DFT results

| crystal | space group | system | method | remark | surface energy [J/m²] |
|---|---|---|---|---|---|
| LaRhBN(0 0 1) surface | P4/nmm | d_slab = 14.9 Å | DFT (PBEsol) | - | 1.04 |
| CaLaAsSe(11-20) surface | R3m | d_slab = 8.6 Å | BEEF-vdW | doubtful: it includes the strain energy of another functional's geometry | 0.95 |
| Cs₂NaTiCl₆(1 1 0) surface | Fm-3m | d_slab = 14.6 Å | r2SCAN meta-GGA | doubtful: the reference from which the result counts may be unsound | 0.14 |
| Ba3In2O4S2 | I4/mmm | (101) surface, 4.2 Å film | optPBE-vdW | doubtful: it includes the strain energy of another functional's geometry | 0.79 |